Formula & Space group & Method & Result & experiment \\
\hline
ZrTiNb2N2 & Pm & r2SCAN meta-GGA & density 7.111 g/cm³; mean distance to the nearest neighbour 2.143 Å; lattice constant a 4.948 Å; lattice constant b 3.056 Å; lattice constant c 5.454 Å; β of the conventional cell 91.94 ° & - \\
Mg4ZnSe5 & R-3m & r2SCAN meta-GGA & density 4.593 g/cm³; mean distance to the nearest neighbour 2.714 Å; lattice constant a 3.849 Å; lattice constant c 47.12 Å; mean distance from the Se site to its 6 nearest neighbours 2.721 Å & - \\
Y2InGa & Amm2 & r2SCAN meta-GGA & density 5.758 g/cm³; mean distance to the nearest neighbour 2.927 Å; lattice constant a 4.191 Å; lattice constant b 4.469 Å; lattice constant c 11.16 Å; mean distance from the Ga site to its 9 nearest neighbours 3.088 Å & - \\
Ba2WO5 & C2/c & DFT (PBEsol) & density 6.956 g/cm³; mean distance to the nearest neighbour 2.082 Å; lattice constant a 11.69 Å; lattice constant b 5.942 Å; lattice constant c 7.857 Å; β of the conventional cell 109.6 ° & - \\
BaMgPtGe2 & I-4m2 & r2SCAN meta-GGA & density 7.522 g/cm³; mean distance to the nearest neighbour 2.801 Å; lattice constant a 4.441 Å; lattice constant c 11.24 Å; mean distance from the Ba site to its 16 nearest neighbours 3.504 Å & - \\
NaRhS2 & P-3m1 & r2SCAN meta-GGA & density 4.446 g/cm³; mean distance to the nearest neighbour 2.515 Å; lattice constant a 3.600 Å; lattice constant c 6.322 Å; mean distance from the Na site to its 8 nearest neighbours 2.933 Å & - \\
BaNa2SnS2Se2 & C2 & DFT (PBEsol) & density 3.947 g/cm³; mean distance to the nearest neighbour 2.619 Å; lattice constant a 10.87 Å; lattice constant b 7.423 Å; lattice constant c 7.431 Å; β of the conventional cell 132.7 ° & - \\
cadmium cyanamide & R-3m & r2SCAN meta-GGA & density 4.755 g/cm³; mean distance to the nearest neighbour 1.517 Å; mean distance from Cd to its 6 nearest neighbours 2.378 Å & - \\
NaScMnCl6 & P312 & HSE06 hybrid DFT & density 2.443 g/cm³; mean distance to the nearest neighbour 2.545 Å; lattice constant a 6.490 Å; lattice constant c 6.252 Å; mean distance from the Na site to its 6 nearest neighbours 2.895 Å & - \\
Fr2MnCdBrCl5 & Cm & HSE06 hybrid DFT & density 4.401 g/cm³; mean distance to the nearest neighbour 2.828 Å; lattice constant a 13.20 Å; lattice constant b 7.642 Å; lattice constant c 6.512 Å; β of the conventional cell 90.22 ° & - \\
LiMgSb & P6_3mc & r2SCAN meta-GGA & density 3.480 g/cm³; mean distance to the nearest neighbour 2.835 Å; lattice constant a 4.658 Å; lattice constant c 7.771 Å; mean distance from the Mg site to its 7 nearest neighbours 3.039 Å & - \\
Hf2N2Te & Immm & DFT (PBEsol) & density 9.008 g/cm³; mean distance to the nearest neighbour 2.293 Å; lattice constant a 3.681 Å; lattice constant b 4.101 Å; lattice constant c 12.52 Å; mean distance from the Te site to its 4 nearest neighbours 2.948 Å & - \\
Ba2AlTaO6 & P4/mmm & DFT (PBEsol) & density 7.568 g/cm³; mean distance to the nearest neighbour 2.125 Å; lattice constant a 3.990 Å; lattice constant c 7.975 Å; mean distance from the Ba site to its 12 nearest neighbours 2.826 Å & - \\
Y3TiRu4 & P4/mmm & r2SCAN meta-GGA & density 8.237 g/cm³; mean distance to the nearest neighbour 2.829 Å; lattice constant a 3.284 Å; lattice constant c 13.44 Å; mean distance from the Ti site to its 8 nearest neighbours 2.726 Å & - \\
Mo2NbSi2 & P4/mbm & r2SCAN meta-GGA & density 7.662 g/cm³; mean distance to the nearest neighbour 2.556 Å; lattice constant a 6.735 Å; lattice constant c 3.258 Å; mean distance from the Mo site to its 6 nearest neighbours 2.563 Å & - \\
Ag2AuCoO4 & Pm & DFT (PBEsol) & density 7.836 g/cm³; mean distance to the nearest neighbour 1.988 Å; lattice constant b 5.718 Å; lattice constant c 5.694 Å; β of the conventional cell 108.8 °; mean distance from the Ag site to its 6 nearest neighbours 2.476 Å & - \\
NbSn2 & I4/mcm & r2SCAN meta-GGA & density 8.139 g/cm³; mean distance to the nearest neighbour 2.903 Å; lattice constant a 6.956 Å; lattice constant c 5.572 Å; mean distance from the Nb site to its 10 nearest neighbours 2.926 Å & NbSn2 (Fddd): density = 8.08 g/cm³ \\
TiZrGeSe6 & R3 & r2SCAN+rVV10 & density 5.290 g/cm³; mean distance to the nearest neighbour 2.579 Å; lattice constant a 6.371 Å; lattice constant c 18.36 Å; mean distance from the Ge site to its 6 nearest neighbours 2.577 Å & - \\
MgScZnGa & Pmmm & r2SCAN meta-GGA & density 4.709 g/cm³; mean distance to the nearest neighbour 2.853 Å; lattice constant a 3.554 Å; lattice constant b 4.464 Å; lattice constant c 4.542 Å; mean distance from the Sc site to its 12 nearest neighbours 2.974 Å & - \\
TaNbMoP3 & Cm & r2SCAN meta-GGA & density 8.317 g/cm³; mean distance to the nearest neighbour 2.490 Å; lattice constant a 8.687 Å; lattice constant b 3.295 Å; lattice constant c 6.591 Å; β of the conventional cell 101.6 ° & - \\
Mg2HgZnTeS3 & Cm & r2SCAN meta-GGA & density 4.496 g/cm³; mean distance to the nearest neighbour 2.439 Å; lattice constant a 8.341 Å; lattice constant b 8.321 Å; lattice constant c 7.035 Å; β of the conventional cell 125.5 ° & - \\
In2Al2PSb3 & P3m1 & r2SCAN meta-GGA & density 4.739 g/cm³; mean distance to the nearest neighbour 2.623 Å; lattice constant a 4.362 Å; lattice constant c 14.46 Å; mean distance from the Sb site to its 4 nearest neighbours 2.739 Å & - \\
Si5GeP8 & R-3m & r2SCAN meta-GGA & density 3.142 g/cm³; mean distance to the nearest neighbour 2.321 Å; lattice constant a 7.037 Å; lattice constant c 17.04 Å; mean distance from Ge to its 4 nearest neighbours 2.450 Å; mean distance from Si to its 4 nearest neighbours 2.342 Å & - \\
KAg2SbSe3S & Cm & DFT (PBEsol) & density 4.977 g/cm³; mean distance to the nearest neighbour 2.544 Å; lattice constant a 9.566 Å; lattice constant b 9.308 Å; lattice constant c 6.643 Å; β of the conventional cell 133.3 ° & - \\
CsTaO3 & R-3 & HSE06 hybrid DFT & density 6.363 g/cm³; mean distance to the nearest neighbour 2.147 Å; lattice constant a 5.492 Å; lattice constant c 21.69 Å; mean distance from the Cs site to its 6 nearest neighbours 3.133 Å & - \\
Rh2CuAl & Fm-3m & r2SCAN meta-GGA & density 9.495 g/cm³; mean distance to the nearest neighbour 2.563 Å; lattice constant a 5.918 Å; mean distance from the Rh site to its 12 nearest neighbours 2.695 Å & - \\
Ca2Ni3Sn & R-3m & r2SCAN meta-GGA & density 5.898 g/cm³; mean distance to the nearest neighbour 2.759 Å; lattice constant a 5.399 Å; lattice constant c 12.54 Å; mean distance from the Ni site to its 12 nearest neighbours 2.882 Å & - \\
Mo2O2Br7Cl & P1 & r2SCAN+D3(BJ) & density 4.371 g/cm³; mean distance to the nearest neighbour 2.193 Å; lattice constant a 6.550 Å; lattice constant b 6.593 Å; lattice constant c 7.917 Å; mean distance from Cl to its nearest neighbour 2.305 Å & - \\
K2SiGeH6 & Pm & r2SCAN meta-GGA & density 1.863 g/cm³; mean distance to the nearest neighbour 1.822 Å; lattice constant a 4.777 Å; lattice constant b 5.328 Å; lattice constant c 6.892 Å; β of the conventional cell 110.0 ° & - \\
Mg2Sc2Cu4B & I4/mmm & r2SCAN meta-GGA & density 4.880 g/cm³; mean distance to the nearest neighbour 2.233 Å; lattice constant a 6.151 Å; lattice constant c 7.258 Å; mean distance from the Cu site to its first shell of neighbours 1.973 Å & - \\
Mo2TiS5Se & Cm & r2SCAN+rVV10 & density 4.656 g/cm³; mean distance to the nearest neighbour 2.400 Å; lattice constant a 13.22 Å; lattice constant b 3.265 Å; lattice constant c 8.456 Å; β of the conventional cell 110.5 ° & - \\
Cd2Sn2BiAs3 & C2 & DFT (PBEsol) & density 6.200 g/cm³; mean distance to the nearest neighbour 2.659 Å; lattice constant a 13.77 Å; lattice constant b 6.190 Å; lattice constant c 6.305 Å; β of the conventional cell 116.7 ° & - \\